First-principles data

When the point defect Al_Mn in MnCr2O4 (space group I41/amd) (1 out of 4) is calculated with DFT-LDA (remark: doubtful: the moment doesn't fit the electron count, so bands are partly filled on this k-mesh), the total magnetic moment per cell is 8.569 μ_B and the maximum atom-resolved spin moment is 4.546 μ_B. When Au2Cs2I3Br3 (space group Fmm2) is calculated with SevenNet-l3i5 (machine-learned potential), the formation enthalpy is -0.92 eV/atom. We ran HSE on wurtzite AlN (space group P63mc) and found that its computed direct gap E_g,dir is 5.377 eV. In experiments on AlN (P63mc), the band gap is 6.2 eV (2H, 300 K). When PbSeO3 (space group P21/m) is calculated with HSE06@PBE, the computed direct gap E_g,dir is 3.946 eV. In experiments on it, the band gap is 3.17 eV. When the point defect N_O (next to 1 Ga) in GaInSc2O6 (space group Cm) (1 out of 18) is calculated with r2SCAN+D3(BJ), the total magnetic moment per cell is 1 μ_B and the maximum atom-resolved spin moment is 0.611 μ_B. When a (001) film of YS (about 11 Å thick, with Sc for the outermost Y) is calculated with GGA-PBEsol, the work function is 2.97 eV. We ran GGA-PBEsol on Al2GaIn2As5 (space group R3m) and found that its atomic volume is 24.9 Å3/atom. We ran PBE+D3(BJ) on NbScN2Br2 (space group Pmm2) (remark: doubtful) and found that its m_e* is 0.29 m_e. We ran GGA-PBE on PbNaKP2 (space group P-4m2) and found that its atomic volume is 32.9 Å3/atom. We ran GGA-PBEsol on Ag3NbTeS3 (space group R3m) and found that its static ε_r is 6.4. When the (001) surface of ScZn2 (space group I41/amd) (17.7 Å film) is calculated with GGA-PBE, the surface energy is 0.90 J m-2. When Ti4PbCaBa2O12 (space group I4mm) is calculated with optB88-vdW (remark: doubtful), the m_e* is 0.64 m_e. When Zn2KRbF6 (space group Fm-3m) is calculated with r2SCAN+D3(BJ) (remark: doubtful), the directional harmonic mean hole mass ⟨1/m_h*⟩⁻¹ is 1.120 m_e. We ran GGA-PBEsol on a (0001)-oriented film of Ni2Co (around 12 Å thick, {111} surface in the parent cubic setting, substitutional Pt on the outermost Ni sites) and found that its magnetic moment is 0.87 μ_B/atom. We ran SevenNet-0+D3(BJ) (machine-learned potential) on SrFI (space group P4/nmm) (remark: without LO-TO splitting) and found that its ω_max(Γ) is 261 cm⁻¹. We ran HSE on the point defect Sn_In in FeMnIn2O6 (space group P-6m2) (dopant: Sn, 25%) (remark: not the ground state) and found that its total magnetic moment per cell is 17.43 μ_B and its maximum atom-resolved spin moment is 3.920 μ_B.